TiZnAl (#194) (uniaxial strain ∥ [1-100]: +2%) was studied in MS1, where its theoretical VBM–CBM gap equals 0.00 eV. Rb2BaPb2Te4 (#12) (cell parameters taken from Cs2BaPb2Te4) was studied in HSE06, where its theoretical VBM–CBM gap equals 1.38 eV. Within HSE06+D3(BJ), ordered ZrBr2.5Cl0.5 (#38) is found to have a theoretical VBM–CBM gap of 0.95 eV. Hg4P6N12S (I-43m) was studied in B3LYP, where its theoretical VBM–CBM gap equals 3.67 eV. Within MS-PBEl, InSb3Se2Te4 (Imm2) is found to have a theoretical VBM–CBM gap of 0.00 eV. Cd3HfSe2Br6 (P21/c) (on the lattice of Hg3HfSe2Br6) was studied in HSE06, where its theoretical VBM–CBM gap equals 3.33 eV. Hg2ZnTe3 (#164) was studied in HISS, where its theoretical VBM–CBM gap equals 0.00 eV. TiNi2Si6 (P-3m1) (-3% biaxial strain in the (0001) plane, other dimensions held) was studied in rev-vdW-DF2, where its theoretical VBM–CBM gap equals 0.00 eV. Rb3NbSe3Te (#8) (Cm site ordering, fraction of unlike pairs = 53%) was studied in MGGAC, where its theoretical VBM–CBM gap equals 2.40 eV. Within HSE06+D3(BJ), NbWMoSe6 (Cm) (-1% biaxial strain in the (010) plane) is found to have a theoretical VBM–CBM gap of 0.00 eV. Within PBEsol+SOC, IrCuN4 (#65) is found to have a theoretical VBM–CBM gap of 0.00 eV. Within HSEsol, AuCu7 (#225) is found to have a theoretical VBM–CBM gap of 0.00 eV.